Calculated properties

Q: What does HSE06 on r2SCAN geometries give for an O atom (bonded to 2 Ga and 1 Zn; 2.86 Å from the defect) at an O vacancy holding one H (charge -1; as H on metal; the missing O was bonded to 1 In, 1 Ga and 2 Zn; nearest metals Ga at 1.5 Å, In at 1.9 Å, Zn at 2.2 Å, In at 3.0 Å and In at 3.6 Å) in a-InGaZnO (In:Ga:Zn = 2:1:2) (remark: such values missed their lab check; a learned potential made the glass; metals trap two of the electrons, and in HSE06 such forms are almost never as stable as charge +1)?
A: The quadrupole coupling C_Q of ¹⁷O is 5.53 MHz.

Q: What does r²SCAN give for Ge_N in wurtzite gallium mononitride [P63mc] (energetically preferred configuration in each charge state) (remark: not checked against measurements)?
A: The relaxation volume (charge +1, Fermi level at the valence band top) is 18.0 Å³, the relaxation volume (charge +1, Fermi level at the conduction band bottom) is 23.7 Å³, the slope of the formation energy with tensile biaxial strain in the (001) plane (charge +1, Fermi level at the valence band top) is -273 meV/% and the slope of the formation energy with tensile strain under uniaxial stress along [100] (charge +1, Fermi level at the valence band top) is -92 meV/%.